Computed values

According to RPBE//rev-vdW-DF2, the reaction Pt(acac)2(g) + 6 N2H4(g) → Pt(s) + 6 HCN(g) + 4 CO(g) + 7 H2(g) + 6 NH3(g) (acac: acetylacetonate) (remark: this method missed its lab check, putting depositions too far uphill) has an electronic contribution to the reaction energy of 4.24 eV, a Δ_rG at 200 °C, p_i = 1 bar for every gas of -9.31 eV, a Δ_rG at 300 °C, p_i = 1 bar for every gas of -11.62 eV and a Δ_rG at 400 °C, p_i = 1 bar for every gas of -13.94 eV.

At the r2SCAN+rVV10//rev-vdW-DF2 level, the reaction 2 NiCp(NO)(g) + 15/2 Al(CH3)2Cl(g) → Ni2Al3(s) + 2 AlCp(g) + 5/2 AlCl3(g) + 2 CO(g) + 3 H2(g) + N2(g) + 13 CH3(g) (remark: this method missed its lab check, putting depositions too far uphill) shows an electronic contribution to the reaction energy of 20.69 eV, a Δ_rG at 200 °C, p_i = 1 bar for every gas of 10.59 eV, a Δ_rG at 300 °C, p_i = 1 bar for every gas of 8.86 eV and a Δ_rG at 400 °C, p_i = 1 bar for every gas of 7.15 eV.